DFT results

crystal & space group & functional & formation enthalpy [eV/atom] & expt. \\
\hline
PtNiCuAl3 & P4mm & GGA-PBEsol & -0.62 & - \\
SrCu$_2$P$_2$O$_6$ & No. 140 & WC & -1.38 & - \\
strontium peroxide & No. 139 & revPBE & -1.97 & formation enthalpy -641.42 kJ/mol (298 K) \\
orthorhombic niobium oxyphosphate & - & GGA-PBEsol & -2.58 & - \\